Relaxed structures from a DFT study of Be on Ga's site at the threading screw (c-type) dislocation in GaN (P63mc)

They can include metastable forms and reference structures, such as a clean host or a free molecule. Learned potentials proposed many of the starting structures, and made any amorphous part.

The defect in the dipole's cell (BeGa335N336, charge +1), relaxed in r2SCAN:
672
Lattice="17.5781 -19.2567 2.5678 20.6375 19.2567 -2.5087 0 0 10.3674" pbc="T T T"
N 15.379 13.309 -1.374
N 16.965 10.542 -1.332
N 23.315 10.557 -1.305
N 24.896 13.322 -1.29
N 20.138 10.555 -1.24
N 18.542 13.32 -1.175
N 21.72 13.323 -1.153
N 23.291 16.091 -0.982
Ga 13.752 8.702 -0.915
Ga 26.531 8.716 -0.895
N 20.114 16.086 -0.929
Ga 15.347 11.457 -0.79
Ga 15.346 5.953 -0.661
Ga 24.935 5.977 -0.691
Ga 16.943 8.707 -0.682
Ga 23.335 8.722 -0.673
Ga 24.929 11.47 -0.733
Ga 20.138 8.719 -0.6
Ga 18.537 11.464 -0.61
Ga 21.733 11.468 -0.594
Ga 18.544 5.966 -0.515
Ga 21.738 5.977 -0.523
Ga 16.936 14.213 -0.549
Ga 23.323 14.219 -0.504
Ga 23.336 3.24 -0.366
Ga 20.128 14.213 -0.447
Ga 16.955 3.215 -0.334
Ga 20.148 3.225 -0.291
N 4.253 3.241 -0.246
Ga 18.522 16.956 -0.211
Ga 21.707 16.963 -0.211
Ga 12.197 0.462 0.016
Ga 15.383 0.468 -0.015
Ga 18.568 0.472 -0.007
Ga 21.746 0.483 -0.006
N 32.834 3.222 0.028
N 7.499 3.231 0.059
N 9.264 0.388 0.233
Ga 2.64 2.288 0.241
Ga 23.382 -2.268 0.367
Ga 5.833 2.286 0.356
Ga 34.477 2.265 0.421
N 28.286 -3.154 0.493
Ga 13.822 -2.284 0.475
N 9.056 5.954 0.501
N 31.241 5.96 0.482
Ga 26.586 -2.262 0.611
N 29.613 3.209 0.62
Ga 31.289 2.287 0.703
N 10.623 8.71 0.696
N 29.659 8.722 0.732
Ga 24.98 -5.021 0.777
N 8.946 -3.15 0.774
N 10.742 3.217 0.805
N 7.429 -5.932 0.917
Ga 12.24 -5.025 0.903
Ga 10.631 -2.245 0.934
Ga 9.054 2.386 0.871
Ga 7.398 5.033 0.872
Ga 32.888 5.025 0.871
N 28.08 5.949 0.921
N 12.225 5.95 0.97
N 13.795 8.706 1.041
Ga 10.65 -7.774 1.138
Ga 26.57 -7.781 1.079
Ga 8.989 7.78 1.149
N 26.493 8.72 1.061
Ga 28.157 -5.003 1.19
N 31.394 -3.166 1.18
N 15.389 11.456 1.165
N 24.902 11.49 1.222
N 5.812 -3.168 1.317
N 26.536 3.142 1.308
Ga 29.728 5.015 1.313
N 15.375 5.927 1.296
N 24.919 5.939 1.263
N 16.966 8.697 1.273
N 23.321 8.714 1.282
N 18.552 11.474 1.344
Ga 9.061 -4.988 1.36
N 13.802 3.141 1.434
Ga 10.586 5.026 1.389
N 18.556 5.938 1.44
N 21.738 5.945 1.432
N 20.141 8.71 1.354
N 21.727 11.479 1.359
N 16.969 14.241 1.406
Ga 7.479 -7.776 1.495
Ga 29.741 -7.788 1.452
Ga 12.166 7.79 1.537
Ga 28.121 7.793 1.538
N 20.135 14.239 1.507
N 23.308 14.25 1.451
N 34.518 -3.163 1.551
Ga 29.767 -2.226 1.566
N 28.421 0.338 1.562
N 16.974 3.169 1.623
N 23.348 3.175 1.59
Ga 31.331 -5.036 1.707
N 7.163 -0.373 1.664
N 20.159 3.18 1.665
Ga 13.758 10.541 1.653
Ga 26.525 10.559 1.712
N 18.539 16.996 1.743
N 21.709 17.001 1.744
Ga 5.876 -5.035 1.785
N 4.165 -0.392 1.812
Ga 28.192 2.297 1.814
Ga 26.546 5.042 1.795
Ga 15.349 7.787 1.84
Ga 24.937 7.802 1.838
Ga 7.396 -2.254 1.889
N 1.024 -0.41 1.869
N 32.889 -0.38 1.905
N 15.412 0.397 1.94
N 18.586 0.42 1.948
N 21.772 0.424 1.949
N 24.977 0.399 1.901
Ga 13.754 5.031 1.865
Ga 16.949 10.535 1.899
Ga 23.336 10.556 1.924
Ga 15.365 13.268 1.859
Ga 24.929 13.314 1.938
N 36.069 -0.412 1.954
N 29.638 -0.288 1.996
N 12.25 0.293 1.971
Ga 12.23 2.222 2.049
Ga 18.545 7.796 1.994
Ga 21.741 7.805 1.994
Ga 20.139 10.551 1.99
Ga 16.951 5.045 2.091
Ga 23.344 5.056 2.066
Ga 18.538 13.296 2.056
Ga 21.733 13.302 2.075
Ga 4.25 -2.281 2.193
N 20.204 -2.327 2.248
Ga 32.915 -2.295 2.204
Ga 24.952 2.306 2.246
N 2.624 2.35 2.196
Ga 20.147 5.054 2.151
Ga 23.321 16.056 2.245
N 15.408 -16.028 2.33
N 18.617 -16.022 2.262
N 17.013 -2.336 2.269
N 23.407 -2.33 2.325
Ga 8.805 0.345 2.308
Ga 15.38 2.29 2.31
N 5.809 2.38 2.305
Ga 20.125 16.043 2.299
N 13.833 -2.361 2.427
Ga 18.562 2.302 2.385
Ga 21.752 2.309 2.376
N 34.448 2.334 2.381
N 17.008 -13.289 2.511
N 20.217 -13.284 2.514
N 18.61 -5.072 2.477
N 21.808 -5.066 2.525
N 18.611 -10.549 2.607
N 17.01 -7.815 2.627
N 20.212 -7.808 2.612
N 15.415 -5.082 2.578
N 26.638 -2.369 2.579
Ga 2.605 0.461 2.599
Ga 5.719 0.474 2.587
N 13.799 -13.292 2.664
N 23.429 -13.288 2.691
N 15.406 -10.554 2.686
N 21.818 -10.546 2.683
N 25.005 -5.06 2.731
Ga 13.842 -0.459 2.746
Ga 16.999 -0.453 2.69
Ga 26.488 -0.484 2.738
Ga 20.171 -0.447 2.686
Ga 23.346 -0.442 2.704
Ga 34.493 0.436 2.735
Ga 31.407 0.53 2.738
Ga 37.663 0.452 2.689
N 31.244 2.401 2.677
Ga 17.027 -16.973 2.822
N 13.811 -7.819 2.792
N 23.413 -7.803 2.751
N 8.969 2.272 2.827
N 7.427 5.063 2.826
N 32.853 5.063 2.827
N 12.202 -10.542 2.911
N 25.019 -10.549 2.915
N 12.229 -5.094 2.856
N 10.676 -2.422 2.894
N 26.602 -7.798 3.035
Ga 18.607 -3.203 2.968
Ga 21.788 -3.196 3.002
Ga 4.208 3.213 2.98
Ga 15.428 -14.225 3.14
Ga 18.615 -14.221 3.068
Ga 21.799 -14.22 3.15
N 10.608 -7.777 3.096
N 28.198 -5.066 3.145
Ga 15.438 -3.211 3.059
Ga 10.716 -0.536 3.104
N 9.035 7.772 3.107
Ga 17.02 -11.471 3.241
Ga 20.204 -11.466 3.241
Ga 17.022 -5.963 3.198
Ga 20.201 -5.955 3.175
Ga 24.976 -3.188 3.177
Ga 15.429 -8.721 3.341
Ga 18.612 -8.714 3.254
Ga 21.795 -8.71 3.32
Ga 23.381 -5.95 3.304
N 9.008 -4.995 3.321
Ga 7.382 3.181 3.271
Ga 32.887 3.191 3.276
N 29.642 4.994 3.282
Ga 13.833 -11.47 3.392
Ga 23.387 -11.468 3.402
N 29.787 -7.79 3.41
Ga 13.85 -5.976 3.379
Ga 12.298 -3.243 3.359
N 10.631 4.976 3.35
Ga 24.974 -8.714 3.536
N 7.434 -7.761 3.453
N 29.909 -2.473 3.507
N 12.207 7.76 3.495
N 28.073 7.777 3.496
Ga 12.239 -8.707 3.569
Ga 26.553 -5.958 3.604
N 13.789 10.542 3.609
Ga 10.656 -11.469 3.682
Ga 10.653 -5.937 3.723
N 31.409 -5.067 3.659
N 5.843 -4.984 3.743
Ga 28.18 -3.249 3.708
N 26.469 5.024 3.75
Ga 8.983 5.928 3.725
Ga 31.294 5.934 3.705
N 26.489 10.554 3.668
N 7.426 -2.173 3.848
N 27.977 2.227 3.761
N 13.798 4.991 3.823
N 15.377 7.773 3.795
N 24.9 7.794 3.792
N 15.361 13.332 3.812
Ga 9.064 -8.7 3.898
Ga 28.151 -8.712 3.871
Ga 29.678 3.174 3.914
N 18.551 7.788 3.947
N 21.725 7.797 3.947
Ga 10.575 8.703 3.923
N 16.958 10.552 3.852
N 20.132 10.562 3.944
N 23.312 10.56 3.879
N 24.893 13.324 3.894
Ga 29.748 -5.967 4.046
Ga 9.077 -3.168 3.978
N 12.243 2.179 3.995
Ga 10.567 3.14 3.997
N 16.967 5.017 4.046
N 23.307 5.037 4.019
Ga 29.705 8.711 3.96
N 18.527 13.335 4.011
N 21.715 13.327 4.031
Ga 7.477 -5.935 4.144
N 4.252 -2.235 4.149
Ga 29.72 -0.697 4.143
N 20.139 5.031 4.104
Ga 28.117 5.954 4.149
N 32.969 -2.247 4.157
N 24.87 2.272 4.197
Ga 12.156 5.936 4.197
N 23.287 16.092 4.202
N 15.382 2.25 4.264
N 18.556 2.267 4.339
N 21.723 2.275 4.329
Ga 13.751 8.707 4.269
Ga 26.526 8.719 4.29
N 20.102 16.091 4.256
Ga 31.377 -3.288 4.435
Ga 15.34 11.472 4.393
Ga 5.895 -3.178 4.542
N 5.848 0.535 4.52
Ga 26.501 3.243 4.532
Ga 15.344 5.956 4.522
Ga 24.925 5.981 4.491
Ga 16.939 8.714 4.501
Ga 23.331 8.725 4.511
Ga 24.927 11.472 4.45
N 16.97 -0.491 4.644
N 20.144 -0.484 4.639
N 2.643 0.501 4.552
N 37.668 0.491 4.643
Ga 20.134 8.724 4.584
Ga 18.53 11.474 4.572
Ga 21.73 11.472 4.589
Ga 16.917 14.242 4.633
N 13.773 -0.509 4.702
N 23.287 -0.484 4.653
N 26.345 -0.498 4.668
N 31.277 0.382 4.699
N 34.478 0.474 4.692
Ga 13.742 3.203 4.656
Ga 18.539 5.97 4.668
Ga 21.731 5.981 4.66
Ga 20.122 14.218 4.738
Ga 23.32 14.22 4.68
N 17.011 -16.919 4.778
Ga 34.511 -3.214 4.783
Ga 27.947 0.501 4.846
Ga 16.949 3.217 4.849
Ga 23.318 3.245 4.815
N 18.591 -3.229 4.923
Ga 7.505 -0.405 4.902
N 4.253 3.241 4.937
Ga 20.137 3.229 4.892
N 18.608 -14.176 5.022
N 15.387 -3.235 5.016
N 21.79 -3.227 4.957
Ga 4.259 -0.45 5.045
Ga 18.505 16.966 4.971
Ga 21.701 16.965 4.973
N 15.409 -14.185 5.094
N 21.806 -14.166 5.103
N 20.206 -5.967 5.129
N 24.989 -3.227 5.134
Ga 1.058 -0.461 5.097
N 10.463 -0.407 5.085
Ga 24.835 0.518 5.146
N 17.007 -11.445 5.195
N 20.21 -11.439 5.194
N 18.608 -8.706 5.208
N 17.001 -5.97 5.152
Ga 32.877 -0.477 5.193
Ga 36.086 -0.474 5.178
Ga 12.194 0.463 5.2
Ga 15.377 0.469 5.168
Ga 18.555 0.473 5.176
Ga 21.714 0.485 5.177
N 7.498 3.232 5.242
N 32.789 3.169 5.231
N 13.805 -11.451 5.348
N 15.402 -8.71 5.295
N 21.813 -8.705 5.274
N 13.792 -5.968 5.336
N 23.411 -5.967 5.26
N 12.163 -3.209 5.323
N 23.414 -11.447 5.356
N 9.263 0.388 5.416
Ga 2.639 2.288 5.424
Ga 18.61 -16.05 5.491
N 12.197 -8.71 5.526
N 25.016 -8.716 5.493
Ga 16.998 -2.285 5.498
Ga 20.179 -2.28 5.477
Ga 23.356 -2.269 5.55
Ga 5.832 2.287 5.539
Ga 15.426 -16.061 5.553
N 10.608 -11.477 5.639
N 26.609 -5.959 5.564
Ga 34.467 2.263 5.603
Ga 17.018 -13.303 5.74
Ga 20.199 -13.296 5.743
N 10.588 -5.941 5.683
Ga 18.603 -5.038 5.707
N 28.199 -3.19 5.657
Ga 13.819 -2.284 5.659
N 31.231 5.945 5.661
N 9.056 5.955 5.684
Ga 18.609 -10.546 5.837
N 28.199 -8.719 5.829
Ga 20.201 -7.791 5.843
Ga 15.42 -5.041 5.809
Ga 21.787 -5.034 5.754
Ga 26.521 -2.262 5.785
Ga 13.839 -13.306 5.894
Ga 23.381 -13.301 5.918
Ga 15.425 -10.55 5.917
Ga 21.794 -10.545 5.912
N 9.019 -8.71 5.855
Ga 17.015 -7.794 5.858
Ga 31.272 2.111 5.947
N 29.611 3.144 5.868
N 10.622 8.714 5.88
N 29.659 8.717 5.916
Ga 13.83 -7.795 6.023
Ga 23.386 -7.792 5.981
N 29.784 -5.937 6.003
Ga 24.964 -5.03 5.962
N 8.945 -3.15 5.958
N 10.742 3.218 5.988
Ga 32.87 4.993 6.041
Ga 12.239 -10.551 6.139
Ga 24.98 -10.554 6.143
N 7.428 -5.932 6.101
Ga 12.239 -5.026 6.087
Ga 10.63 -2.245 6.118
Ga 9.054 2.386 6.055
Ga 7.398 5.034 6.056
N 28.077 5.94 6.104
N 12.224 5.952 6.154
N 13.793 8.71 6.225
N 26.494 8.718 6.246
Ga 10.649 -7.776 6.322
Ga 26.563 -7.788 6.264
Ga 8.989 7.783 6.332
N 15.385 11.463 6.347
Ga 28.13 -5.013 6.376
N 31.317 -3.104 6.374
N 24.907 5.952 6.447
N 24.902 11.49 6.406
Ga 9.06 -4.988 6.544
N 5.811 -3.168 6.501
N 26.482 3.175 6.493
Ga 29.725 4.996 6.493
N 15.373 5.929 6.479
N 16.963 8.7 6.456
N 20.139 8.712 6.538
N 23.317 8.719 6.465
N 18.55 11.475 6.526
N 21.726 11.481 6.543
Ga 29.738 -7.782 6.635
N 13.8 3.142 6.617
Ga 10.586 5.027 6.572
N 18.552 5.94 6.623
N 21.73 5.951 6.615
N 16.969 14.242 6.586
N 23.308 14.25 6.635
Ga 7.478 -7.776 6.679
N 34.473 -3.122 6.742
Ga 29.621 -2.217 6.711
Ga 12.165 7.792 6.72
Ga 28.123 7.788 6.721
N 20.134 14.241 6.691
N 7.162 -0.373 6.848
N 28.027 0.363 6.836
N 16.97 3.171 6.806
N 20.149 3.184 6.848
N 23.323 3.188 6.773
Ga 13.756 10.545 6.836
Ga 31.311 -5.001 6.886
Ga 26.526 10.558 6.895
N 18.541 17.001 6.925
N 21.71 17.002 6.927
Ga 5.875 -5.035 6.969
N 4.165 -0.392 6.996
Ga 28.115 2.305 6.967
Ga 13.752 5.032 7.049
Ga 26.532 5.055 6.977
Ga 15.347 7.789 7.023
Ga 24.934 7.809 7.022
Ga 15.361 13.274 7.04
Ga 7.394 -2.255 7.073
N 1.023 -0.409 7.053
N 36.067 -0.402 7.136
N 15.408 0.397 7.124
N 18.576 0.421 7.133
N 21.745 0.428 7.135
N 24.899 0.425 7.104
Ga 16.947 10.538 7.081
Ga 23.335 10.559 7.108
Ga 24.929 13.314 7.121
N 29.205 -0.313 7.216
N 32.799 -0.245 7.193
N 12.248 0.293 7.155
Ga 12.229 2.222 7.233
Ga 23.335 5.065 7.25
Ga 18.543 7.798 7.178
Ga 21.738 7.809 7.178
Ga 20.138 10.552 7.173
Ga 18.538 13.295 7.237
Ga 16.949 5.046 7.275
Ga 20.143 5.056 7.335
Ga 21.732 13.303 7.259
N 18.614 -16.023 7.446
Ga 4.247 -2.281 7.377
N 20.197 -2.327 7.433
Ga 32.866 -2.195 7.392
Ga 24.922 2.325 7.433
N 2.627 2.351 7.38
Ga 23.322 16.056 7.428
N 15.401 -16.033 7.509
N 17.009 -2.337 7.453
N 23.394 -2.324 7.509
Ga 8.805 0.344 7.491
Ga 15.378 2.291 7.494
N 5.811 2.38 7.489
Ga 20.126 16.045 7.482
N 13.832 -2.362 7.611
Ga 18.557 2.303 7.569
Ga 21.74 2.313 7.559
N 34.477 2.36 7.56
N 17.004 -13.292 7.694
N 20.216 -13.284 7.698
N 18.608 -5.074 7.661
N 21.806 -5.066 7.709
N 13.787 -13.307 7.85
N 18.609 -10.551 7.791
N 17.008 -7.817 7.811
N 20.211 -7.809 7.796
N 15.414 -5.083 7.762
N 26.61 -2.331 7.764
Ga 2.605 0.462 7.783
Ga 5.719 0.474 7.771
N 23.43 -13.286 7.875
N 15.401 -10.56 7.87
N 21.818 -10.546 7.867
N 23.413 -7.8 7.935
N 25.003 -5.051 7.918
Ga 13.84 -0.459 7.93
Ga 16.994 -0.453 7.874
Ga 20.16 -0.446 7.872
Ga 23.32 -0.436 7.888
Ga 26.463 -0.43 7.865
Ga 34.499 0.46 7.911
Ga 37.663 0.456 7.873
N 31.315 2.297 7.892
Ga 17.023 -16.974 8.004
N 13.809 -7.822 7.976
N 12.228 -5.095 8.04
N 8.969 2.272 8.011
N 7.428 5.063 8.01
N 32.857 5.081 7.998
N 12.199 -10.549 8.095
N 25.02 -10.544 8.099
N 10.675 -2.423 8.078
N 26.606 -7.783 8.221
Ga 15.436 -3.213 8.243
Ga 18.604 -3.205 8.152
Ga 21.785 -3.196 8.185
Be 31.796 0.786 8.189
Ga 4.21 3.213 8.164
Ga 15.423 -14.23 8.323
Ga 18.613 -14.221 8.251
Ga 21.799 -14.219 8.333
N 10.608 -7.779 8.279
N 28.204 -5.019 8.338
Ga 10.715 -0.536 8.288
N 9.036 7.772 8.29
Ga 17.018 -11.473 8.424
Ga 20.204 -11.466 8.425
Ga 18.612 -8.715 8.438
Ga 17.021 -5.965 8.382
Ga 20.201 -5.956 8.359
Ga 24.977 -3.175 8.358
Ga 32.912 3.217 8.427
N 29.665 5.002 8.449
Ga 15.428 -8.725 8.524
Ga 21.796 -8.709 8.504
Ga 23.383 -5.947 8.488
N 9.008 -4.996 8.505
Ga 12.297 -3.244 8.543
Ga 7.383 3.181 8.455
N 10.632 4.975 8.534
Ga 13.827 -11.479 8.575
Ga 23.388 -11.465 8.585
N 7.434 -7.762 8.636
N 29.785 -7.78 8.592
Ga 13.849 -5.979 8.563
Ga 24.977 -8.706 8.72
N 29.929 -2.38 8.71
N 12.208 7.759 8.679
N 28.079 7.773 8.679
Ga 12.238 -8.712 8.752
Ga 26.559 -5.938 8.789
N 31.403 -5.048 8.835
N 13.793 10.536 8.792
Ga 10.653 -11.48 8.865
Ga 10.652 -5.939 8.906
N 5.844 -4.985 8.927
Ga 28.193 -3.19 8.901
N 28.038 2.249 8.926
N 26.486 5.023 8.935
Ga 8.983 5.928 8.909
Ga 31.304 5.945 8.889
N 26.491 10.552 8.851
N 7.427 -2.174 9.032
Ga 29.951 -0.533 8.992
Ga 29.755 3.168 9.018
N 13.8 4.99 9.006
N 15.379 7.77 8.979
N 24.904 7.79 8.977
Ga 9.064 -8.703 9.082
Ga 28.152 -8.707 9.055
N 18.555 7.783 9.131
N 21.729 7.793 9.131
Ga 10.575 8.702 9.107
Ga 29.707 8.713 9.143
Ga 29.747 -5.956 9.228
Ga 9.077 -3.169 9.162
N 12.245 2.179 9.179
Ga 10.568 3.14 9.181
N 16.971 5.015 9.23
N 23.317 5.033 9.204
Ga 7.477 -5.935 9.328
N 4.253 -2.235 9.333
N 32.98 -2.248 9.332
N 20.146 5.027 9.289
Ga 28.136 5.949 9.331
N 15.386 2.249 9.448
N 24.905 2.279 9.387
Ga 12.157 5.935 9.381
N 18.564 2.266 9.524
N 21.74 2.274 9.514
Ga 31.385 -3.278 9.614
Ga 5.895 -3.179 9.726
N 2.644 0.501 9.735
N 5.848 0.535 9.703
Ga 26.533 3.25 9.72
N 16.979 -0.49 9.829
N 20.167 -0.481 9.827
N 23.343 -0.479 9.843
N 26.512 -0.447 9.839
N 31.34 0.47 9.8
N 37.669 0.492 9.827
Ga 13.745 3.202 9.84
N 13.777 -0.508 9.886
N 34.484 0.491 9.87
N 17.019 -16.915 9.96
Ga 34.521 -3.222 9.959
Ga 28.03 0.627 10.016
N 18.599 -3.227 10.107
N 21.808 -3.221 10.142
Ga 7.506 -0.405 10.086
N 18.612 -14.173 10.205
N 15.391 -3.233 10.2
Ga 4.259 -0.45 10.229
N 15.416 -14.176 10.278
N 21.808 -14.165 10.287
N 17.004 -5.968 10.336
N 20.212 -5.963 10.313
N 25.033 -3.204 10.322
Ga 1.058 -0.461 10.281
Ga 32.897 -0.515 10.315
N 10.464 -0.406 10.269
Ga 24.912 0.512 10.308
N 17.01 -11.44 10.378
N 20.213 -11.436 10.378
N 18.611 -8.703 10.391
N 23.423 -5.958 10.445
Ga 36.086 -0.471 10.363
N 13.808 -11.445 10.53
N 23.416 -11.445 10.54
N 15.405 -8.707 10.478
N 21.818 -8.701 10.458
N 13.794 -5.966 10.519
N 12.165 -3.208 10.507
Ga 15.443 -16.05 10.74
Ga 18.615 -16.048 10.674
N 12.199 -8.707 10.708
N 25.021 -8.71 10.676
N 26.629 -5.945 10.747
Ga 17.003 -2.284 10.682
Ga 20.191 -2.28 10.66
N 10.612 -11.471 10.822
Ga 17.023 -13.297 10.924
Ga 20.202 -13.294 10.927
N 10.589 -5.94 10.866
Ga 18.607 -5.036 10.891
Ga 21.794 -5.031 10.938
Ga 18.612 -10.543 11.021
N 9.02 -8.708 11.038
N 28.202 -8.72 11.012
Ga 17.018 -7.792 11.041
Ga 20.204 -7.788 11.027
Ga 15.423 -5.039 10.992
Ga 13.845 -13.298 11.073
Ga 23.383 -13.3 11.101
Ga 15.428 -10.546 11.099
Ga 21.797 -10.542 11.096
Ga 13.832 -7.793 11.206
Ga 23.391 -7.786 11.164
N 29.798 -5.946 11.184
Ga 24.982 -10.551 11.326
Ga 12.242 -10.547 11.322
